Compound	Space group	System	Functional	Result
TlNiGaF6	No. 149	-	r2SCAN meta-GGA	elastic constant C33 53.55 GPa; elastic constant C44 15.37 GPa; highest spin magnetic moment among all atomic sites 1.757 μB; Poisson's ratio (Voigt–Reuss–Hill average) 0.337; longitudinal sound velocity vl (polycrystalline) 3.718 km s⁻¹; S-wave velocity of the polycrystalline material 1.842 km s⁻¹
Cd2Hg4S3Se3	No. 8	-1.6% biaxial strain in the (100) plane	r2SCAN meta-GGA	cell length a 18.98 Å; b-axis lattice constant 4.215 Å; c 8.428 Å; mass per unit volume 6.871 g/cc; mean distance to the closest neighbouring atom 2.591 Å; shortest Cd–neighbor distance in the first coordination shell 2.548 Å
CH4N2O	No. 62	at 2 GPa	CHGNet 0.3.0+D3(BJ) (machine-learned potential)	volume per atom 7.3 Å^3/atom
Y2Pt4PbGa	No. 164	-	BEEF-vdW	density of states within about 0.4 eV of the Fermi energy 0.482 states/eV per atom